When the (Ca_{Al}–Hf_{Al}) defect complex in 2H-AlN (in its lowest form at each charge) is calculated with DD-r2SCAN (remark: its two charges lie on unlike sites or axes; not checked against measurements), the charge-state transition level (+/0) referenced to the VBM is 1.16 eV, the ∂(ε(+1/0) − E_VBM)/∂P is 2 meV/GPa and the pressure coefficient of E_C − ε(+1/0) is 42 meV/GPa.
We ran PBEsol on HSE06 geometries on the W_{Zr} defect in m-ZrO₂ (charge -1, spin 3/2, about C1 symmetry, nucleus: Zr with 7 O at 2.05 to 2.27 Å, 3.18 Å from the atom with the most spin) (remark: hardly checked against measurements for such a metal; the isotropic part is numerically unsure by about 3 MHz; the isotropic part lacks core polarization) and found that its isotropic ⁹¹Zr HFCC is -4.10 MHz.
When the gas-phase electron-impact dissociative ionization ScCl₂(NiPr₂) + e⁻ → Cl⁺ + ScCl(NiPr₂) + 2e⁻ is calculated with B2GP-PLYP-D3(BJ)//ωB97X-D3(BJ) (remark: not checked against measurements), the thermochemical reaction threshold ΔE(0 K) is 18.37 eV.
We ran r2SCAN ΔSCF on r2SCAN+rVV10 geometries on a surface Al atom (bonded to 4 O, and to O of the adsorbate; 1.5 Å below the adsorbate-free surface's top heavy atom) beside intact adsorbed acetylacetone (enol) on α-Al₂O₃(0001) after hydroxylation, with 5.1 OH/nm² in terminal and 5.1 OH/nm² in bridging positions (coverage 0.73 per nm²) (remark: its calibration, in a metal, may not carry over; a bond of the surface opens) and found that its Al 2p3/2 binding energy (referenced to the vacuum level of the adsorbate-free surface, calibrated to one measured line) is 80.26 eV.
When the reaction O-H* + VO(OiPr)3 → O-VO(OiPr)2* + iPrOH (first ligand exchange) on monoclinic HfO₂(1̄11) ALD starting surface with 2.3 terminal hydroxyls and 2.3 bridging hydroxyls (OH) per nm² (1.31 nm² cell) is calculated with rev-vdW-DF2//r2SCAN+rVV10 (remark: not checked against measurements), the E_ads before reaction (negative = bound) is -2.12 eV, the reaction energy after desorption of the gaseous product, relative to the separated reactants is -2.00 eV and the energy of reaction from isolated reactants to adsorbed products, before any product desorbs is -1.73 eV.
We ran RPBE on the bcc W Σ3 (111)[11̄0] symmetric tilt GB with N at the boundary (1.44 solute atoms per nm²) (remark: the same calculation in r2SCAN missed its lab check) and found that its energy change on moving the solute from its most stable bulk W site to the most stable segregation site (negative if bound) is -2.97 eV.
When interstitial O near the a-HfO₂/a-InGa₃Zn₂O₈ interface (0.7 Å into the amorphous HfO2 from interface 1, bonded to 1 O at charge +2, bonded to 2 Hf + 2 Zn at charge -2, Fermi level at the VBM of amorphous InGa3Zn2O8, against O2 molecules) is calculated with HISS (remark: one site in one model; not converged with the cell's size; not checked against measurements), the ΔE_f, charge state +2 is -3.10 eV.
When the Ti_{Ge} defect in GeSi₃ [P4̄m2, #115] (an ordered alloy) is calculated with DD-RSH-CAM, the displacement of Ti from the lattice site in charge state 0 is 0.07 angstrom, the nearest-neighbour Ti–Si distance, charge state -1 is 2.50 angstrom and the displacement of Ti from the lattice site in charge state -1 is 0.05 angstrom.